Computed values

Formula	Symmetry	System	Theory	Remark	Result
La₂CoAlO₆	R3̄, no. 148	-	r²SCAN+U	-	mean phonon frequency (La) 137 cm-1; mean phonon frequency (Co) 344 cm-1; mean phonon frequency (Al) 412 cm-1; mean phonon frequency (O) 426 cm-1
MnInAlTe₄	I4̄, no. 82	at 600 K	r²SCAN+rVV10	-	cubic forces at classical thermal displacements percent of harmonic 29; four phonon percent of heat carrying phonons scattering 20; tunnelling percent of conductivity 4
hexagonal gallium telluride	-	holes	HSE06 + spin-orbit coupling	-	Seebeck coefficient at 300 K (doping 1e+18 per cm³) 350 μV/K; Seebeck coefficient at 300 K (doping 1e+19 per cm³) 170 μV/K; Seebeck coefficient at 300 K (doping 1e+20 per cm³) 54 μV/K
SrPdZn	Pnma, no. 62	-	r2SCAN	-	mean phonon frequency (Sr) 111 cm-1; mean phonon frequency (Pd) 87 cm-1; mean phonon frequency (Zn) 119 cm-1
ThRuSi₃	I4mm, no. 107	-	r2SCAN	-	resistivity rise at 300 K 0.39 % per K; resistivity at 77 K 3.5 μΩ cm; resistivity of 8nm wire along best of three axes at 300 K 38 μΩ cm; current weighted mean free path at 300 K 7.7 nm; Drude lifetime at 300 K 13 fs; electronic thermal conductivity by Wiedemann Franz at 300 K 26 W/(m K)
AsS2	P21	at 300 K	r²SCAN+rVV10	-	frequency below which heat is carried in 100 nm grains (50%) 38 cm-1; frequency below which heat is carried in 100 nm grains (90%) 70 cm-1
LaIrF₆	Fm3̄m, no. 225	-	r2SCAN	has imaginary modes	static dielectric constant 5
BaV2O6	P-31m	holes	HSE06 + spin-orbit coupling	-	highest power factor over relaxation time (with a coefficient of at least 100 microvolt per K, 300 K) 4.1 ×10¹⁰ W/(m K² s)